Simulation summary

(100)-oriented Ta2Ru5As surface [Pbam], thickness t = 8.1 Å
functional: DFT-PBEsol
DOS near EF (about ±0.2 eV): 0.854 states/eV per atom

(010)-oriented Na6MgSn2 surface [C2/m], thickness t = 10.9 Å
functional: DFT-r2SCAN
DOS near EF (about ±0.2 eV): 0.165 states/eV per atom

BaLaAu4 [P6/mmm], (11-20) surface, 9.5 Å film
functional: HISS
DOS near EF (about ±0.2 eV): 0.433 states/eV per atom

(110)-oriented HfNbN2 surface [Pbcm], thickness t = 8.0 Å
functional: r²SCAN+SOC
DOS near EF (about ±0.2 eV): 0.453 states/eV per atom

(11-20)-oriented CaNiO3 surface [R-3c], thickness t = 8.0 Å
functional: DFT-r2SCAN
DOS near EF (about ±0.2 eV): 0.490 states/eV per atom

(110)-oriented CaYAuGe surface [F-43m], thickness t = 7.5 Å
functional: TASK
remark: doubtful
DOS near EF (about ±0.2 eV): 0.154 states/eV per atom

Fe2PdNi2 [P4/mbm], (100) surface, 6.7 Å film
functional: TASK
DOS near EF (about ±0.2 eV): 0.607 states/eV per atom
spin polarization near EF: -58.66 %
highest spin moment of any atom: 3.368 μB

TiRh2, (010) film, around 12 angstroms thick, outermost titanium swapped out for tantalum
functional: DFT-HSE06
DOS near EF (about ±0.2 eV): 0.324 states/eV per atom

AuCu2In4, (100) film, with a thickness of about 11 Å, orientation given in the ordered crystal's own axes
functional: vdW-DF2
remark: doubtful
DOS near EF (about ±0.2 eV): 0.439 states/eV per atom

(110)-oriented MgRuCoGe surface [F-43m], thickness t = 14.6 Å
functional: DFT-PBEsol
DOS near EF (about ±0.2 eV): 0.933 states/eV per atom

(11-20)-oriented Hf2CSn surface [R3m], thickness t = 8.2 Å
functional: DFT-HSE06
DOS near EF (about ±0.2 eV): 0.351 states/eV per atom

Cu2GeTe3 [Imm2]
functional: HSE12s
DOS near EF (about ±0.2 eV): 0.072 states/eV per atom

NbPt6Ni2 [C2/m]
functional: r²SCAN+rVV10
DOS near EF (about ±0.2 eV): 0.908 states/eV per atom

(10-10)-oriented Hf6ZnSn2 surface [P-62m], thickness t = 6.6 Å
functional: DFT-HSE06
DOS near EF (about ±0.2 eV): 0.963 states/eV per atom

(101)-oriented Ca4PdAg surface [P4/mcc], thickness t = 9.5 Å
functional: DFT-r2SCAN
DOS near EF (about ±0.2 eV): 0.655 states/eV per atom

RuCoNi [C2/m]
functional: HISS
DOS near EF (about ±0.2 eV): 0.280 states/eV per atom
spin polarization near EF: -15.96 %
highest spin moment of any atom: 2.075 μB

WIr2Ga [P4/mmm], (110) surface, 10.0 Å film
functional: DFT-PBEsol
remark: doubtful
DOS near EF (about ±0.2 eV): 0.634 states/eV per atom

(001)-oriented SrPt4Ga2 surface [P42/mnm], thickness t = 4.0 Å
functional: optB88-vdW
DOS near EF (about ±0.2 eV): 0.567 states/eV per atom

(100)-oriented WRh3 surface [Pmmn], thickness t = 10.8 Å
functional: r²SCAN+SOC
DOS near EF (about ±0.2 eV): 1.021 states/eV per atom

Au4CuGa, (010) film, ~11 Å slab cut parallel to the {001} planes of the tetragonal parent structure
functional: DFT-r2SCAN
DOS near EF (about ±0.2 eV): 0.288 states/eV per atom

(110)-oriented Mg3Pd3Ga2 surface [Cmcm], thickness t = 7.7 Å
functional: optB88-vdW
DOS near EF (about ±0.2 eV): 0.406 states/eV per atom

(10-10)-oriented Zr2In surface [P63/mmc], thickness t = 8.7 Å
functional: DFT-PBEsol
DOS near EF (about ±0.2 eV): 1.454 states/eV per atom

Sc6RuGa2 [P-62m], (10-10) surface, 19.8 Å film
functional: BEEF-vdW
DOS near EF (about ±0.2 eV): 1.331 states/eV per atom

(10-10)-oriented YRh2Sn surface [P63/mmc], thickness t = 7.7 Å
functional: DFT-PBEsol
DOS near EF (about ±0.2 eV): 0.785 states/eV per atom

MoGeSi [P4/mmm], (110) surface, 4.6 Å film
functional: DFT-r2SCAN
DOS near EF (about ±0.2 eV): 0.682 states/eV per atom

NbCoP [Pnma], (100) surface, 6.1 Å film
functional: r²SCAN+rVV10
DOS near EF (about ±0.2 eV): 0.820 states/eV per atom

(110)-oriented BaZn surface [Pm-3m], thickness t = 16.9 Å
functional: vdW-DF-cx
DOS near EF (about ±0.2 eV): 0.742 states/eV per atom

(100)-oriented Pd2AuAg2In2 surface [C2/m], thickness t = 4.6 Å
functional: DFT-r2SCAN
remark: doubtful
DOS near EF (about ±0.2 eV): 0.389 states/eV per atom

Ni2HfGe2 [P4/nmm]
functional: DFT (LDA)
DOS near EF (about ±0.2 eV): 0.458 states/eV per atom

Sc2SiS [R-3m]
functional: DFT-PBEsol
DOS near EF (about ±0.2 eV): 0.365 states/eV per atom
average electron speed at the Fermi level: 3.938 10⁵ m/s
polycrystalline shear modulus in the Voigt-Reuss-Hill approximation: 37.60 GPa
aggregate Young's modulus Y (VRH): 99.05 GPa
C11: 120.9 GPa
C12: 71.03 GPa

(010)-oriented Sc3RhCo2Ge3 surface [Amm2], thickness t = 16.6 Å
functional: DFT-PBEsol
DOS near EF (about ±0.2 eV): 0.718 states/eV per atom

(001)-oriented LuSn2 surface [Cmcm], thickness t = 8.5 Å
functional: DFT-r2SCAN
DOS near EF (about ±0.2 eV): 0.518 states/eV per atom